Simulation summary

- an interstitial H2 molecule in amorphous InGaZnO4, mean over sites beside voids: HISS (remark: a learned potential made the glass; not checked against measurements) minimum energy barrier for a single hop from H2 to one H on a metal atom plus a hydroxyl, charge 0 0.58 eV, lowest single-jump migration energy Em of H2 (charge 0) 0.97 eV